Q: What does r2SCAN on r2SCAN+rVV10 geometries give for a surface Al atom (bonded to 5 O; 2.4 Å below the adsorbate-free surface's top heavy atom) beside intact adsorbed MeOH on clean surface of Al₂O₃ in the amorphous phase (areal coverage of 0.90 per square nanometer) (remark: one small patch, and a learned potential made the glass; at best metastable, as a reacted form is lower)?
A: The Bader charge of Al (ground state) is 2.50 e and the Bader charge of Al (with the core hole, counting its charge) is 2.96 e.

Task: estimate the r2SCAN on r2SCAN+rVV10 geometries result for a surface Al atom (bonded to 3 N, and to F of the adsorbate; 1.8 Å below the adsorbate-free surface's top heavy atom) beside intact adsorbed HF on partially F-terminated AlN(0001) (three F to every four top Al atoms) (areal coverage of 1.00 per square nanometer) (remark: the slab has an unscreened polarization field; partly dissociated, with a bond stretched by over 18%; a bond of the surface opens).
Answer: Bader charge of Al (ground state) 2.43 e and Bader charge of Al (with the core hole, counting its charge) 2.76 e

Task: estimate the r2SCAN result for Al incorporated on the Si sublattice neighboring Ti incorporated on the Si sublattice in β-Si₃N₄ (charge -1, atom: Al with 4 N at 1.82 to 1.83 Å, part of the defect).
Answer: Bader charge of Al (ground state) 2.42 e

Task: estimate the r2SCAN on r2SCAN+rVV10 geometries result for a surface Al atom (bonded to 9 Al, and to Ge of the adsorbate; 0.2 Å above the adsorbate-free surface's top heavy atom) beside the adsorbed product of the step GeH4 → GeH3* + H* on clean Al(111) (areal coverage of 0.91 per square nanometer) (remark: the product may have lower forms).
Answer: Bader charge of Al (ground state) 0.81 e and Bader charge of Al (with the core hole, counting its charge) -0.70 e

Task: estimate the r2SCAN on r2SCAN+rVV10 geometries result for an Al atom (bonded to 2 C, and to 3 Co of the surface) of intact adsorbed AlEt3 on bare Co(0001) (coverage 1.19 per nm²) (remark: partly dissociated, with a bond stretched by over 18%; at best metastable, as a reacted form is lower).
Answer: Bader charge of Al (ground state) 2.10 e, Bader charge of Al (with the core hole, counting its charge) 1.39 e and adsorbate's gain of Bader electrons with the core hole (which overstates the charge transfer) 1.36

Task: estimate the r2SCAN result for Al incorporated on the Hf sublattice neighboring W incorporated on the Hf sublattice in baddeleyite-type HfO₂ (charge +1, atom: Al with 6 O at 1.85 to 2.16 Å, part of the defect).
Answer: Bader charge of Al (ground state) 2.52 e

Task: estimate the r2SCAN result for vacancy-mediated migration of Al in VN (vanadium nitride) (space group P6̄m2) (Al substituting for N together with an N vacancy as the initial state, whose lowest-energy solute-vacancy complex places Al on an V site) (remark: a structure wasn't relaxed in its final electronic state).
Answer: Bader charge of Al (at the transition state) 2.30 e, magnetic moment of Al (at the transition state) 0.01 μB, relaxation volume (at the transition state) 13.4 Å³, shortest Al-N distance (at the transition state) 1.81 Å and shortest Al-V distance (at the transition state) 2.21 Å

Task: estimate the r2SCAN result for Al incorporated on the Y sublattice neighboring an O interstitial in cubic Y₂O₃ (space group Ia3̄) (charge -2, on the Y site with 6 O at 2.25 to 2.33 Å, atom: Al with 4 O at 1.75 to 1.83 Å, part of the defect).
Answer: Bader charge of Al (ground state) 2.47 e